DFT results

crystal & space group & case & theory & remark & result \\
\hline
WReSe4 & P-6m2 & - & PBE+D3(BJ) & - & net magnetization 0.06 μB/atom \\
cinnabar-type mercury(II) selenide & - & - & PBE+D3(BJ) & - & lowest ω_opt(Γ) (< 0 if imaginary) 29.02 1/cm \\
zincblende indium monoantimonide & F-43m & -2% uniaxial strain along [001] & PET-OMat-S (machine-learned potential) & - & E(ε) − E(0) 1.091 meV per atom; longitudinal stress in uniaxial tension (+) or compression (−) -0.490 GPa \\
Mg2ZnP2 & I4/mmm & - & PET-OMat-S (machine-learned potential) & - & formation enthalpy -0.35 eV/atom \\
Hf₂ZrO₆ (hafnium zirconium oxide) & P-3m1 & - & LDA (VWN) & - & directional harmonic mean hole mass ⟨1/m_h*⟩⁻¹ 0.714 m_0 \\
Ge₂SeTe & Cm & Cm order with 56% unlike pairs & DFT (PBEsol) & - & E − E(Cm order, 39% unlike pairs) -0.206 meV per atom \\
Ag2In & Cm & -1.2% biaxial strain in the (001) plane & r2SCAN meta-GGA & - & DOS near E_F (about ±0.2 eV) 0.253 states/eV per atom; E(ε) − E(0) 2.155 meV per atom; average in-plane stress (tensile positive) -1.340 GPa \\
Au₄PbGeP₄ & Amm2 & +2.25% biaxial strain in the (010) plane, other dimensions held & PET-OMat-S (machine-learned potential) & - & E(ε) − E(0) 15.00 meV per atom; average in-plane stress (tensile positive) 4.742 GPa \\
La₂AlRuO₆ (lanthanum aluminum ruthenium oxide) & P4/mmm & at 6 GPa & LAK & - & DOS near E_F (about ±0.2 eV) 0.383 states/eV per atom \\
B2 ScRu & Pm-3m & +1.5% biaxial strain in the (001) plane & PW91 & - & DOS near E_F (about ±0.2 eV) 0.962 states/eV per atom; average v_F 4.946 10⁵ m/s \\
hafnium trisulphide & - & nanosheet & MACE-MPA-0 (machine-learned potential) & - & lowest ω_opt(Γ) (< 0 if imaginary) 55.44 1/cm \\
Al2TeSe & P-6m2 & +3% shear strain between [11-20] and [0001] & PBE+D3(BJ) & doubtful & average electron effective mass 0.44 m_0 \\